crystal & functional & remark & base-10 logarithm of the per-site forward rate constant in s⁻¹ at 200 °C and unit coverages & base-10 logarithm of the per-site forward rate constant in s⁻¹ at 300 °C and unit coverages & base-10 logarithm of the per-site forward rate constant in s⁻¹ at 400 °C and unit coverages & common logarithm of the rate constant of the back reaction in s⁻¹ per site, at 300 °C and unit coverages \\
\hline
reaction H$_{2}$O* + I* → HI* + OH* on the Ru(0001) surface & harmonic transition-state theory on rev-vdW-DF2 & this method missed its lab check on barriers & -6.0 & -2.9 & -0.7 & 12.7 \\